First-principles data

Formula, Space group, Case, Theory, DOS within ~0.2 eV of EF [states/eV per atom]
Ti2S, "P63/mmc, hexagonal", at the lattice parameters of Hf2S, mBEEF, 0.898